Pd1 Ru1 Zn2 (space group Pmm2, #25) / DFT-LDA (remark: without LO-TO splitting) / highest zone-center phonon 269 cm⁻¹
ordered W₀.₅Mo₀.₅Se₁.₅S₀.₅, 2D slab / DFT (PBEsol) (remark: doubtful) / ionization energy 5.5 eV